DFT results

a three-N-backbonded Ga dangling bond plus OH near the interface between Si3N4 and the polar faces of Al0.25Ga0.75N (in Al0.25Ga0.75N, 0.6 Å from the metal-polar Al0.25Ga0.75N(0001)/Si3N4 interface (no. 1)) was studied in HISS (remark: one site in one model; a metastable level in HSE06; a lower structure may be missing; the passivant also bonds to other atoms; the carrier is trapped on other atoms nearby; its depth differs with its charge; the same calculation in HSE06 missed its lab check), where its Fermi level position above the Al0.25Ga0.75N VBM where the stable charge state changes between +2 and +1 equals 1.45 eV and its Fermi level position above the Al0.25Ga0.75N VBM where the stable charge state changes between +2 and 0 equals 1.15 eV. Within HISS, interstitial H near the interface of Al2O3 on Al0.25Ga0.75N(0001) (2.1 Å into the amorphous Al2O3 from interface 2, the N face, (000-1), of Al0.25Ga0.75N against Al2O3, bonded to 1 O at charge +1, bonded to 2 Al at charge -1) (remark: one site in one model; one charge is only metastable; the same calculation in HSE06 missed its lab check) is found to have a Fermi level position above the Al0.25Ga0.75N VBM where the stable charge state changes between +1 and 0 of 4.82 eV.